First-principles data

r²SCAN run on amorphous oxide with a metal composition of In:Ga:Zn = 2:3:1, Ga atom (bonded to 5 O at 1.85 to 2.19 Å), defect-free, quenched sample 2 (remark: such values missed their lab check; a learned potential made the glass) finished: quadrupole interaction constant C_Q of the ⁷¹Ga nucleus = 7.9 MHz, quadrupolar asymmetry parameter η_Q = 0.35
scalar-relativistic Hartree-Fock run on free pair of neutral iron and antimony atoms, lowest electronic state found, relative to the separate atoms (remark: not checked against measurements) finished: interatomic potential energy U(r) at r = 0.3 Å = 8363.5 eV, interatomic potential energy U(r) at r = 0.35 Å = 5648.5 eV, interatomic potential energy U(r) at r = 0.4 Å = 3953.1 eV, interatomic potential energy U(r) at r = 0.45 Å = 2859.3 eV, interatomic potential energy U(r) at r = 0.5 Å = 2072.8 eV, interatomic potential energy U(r) at r = 0.6 Å = 1107.4 eV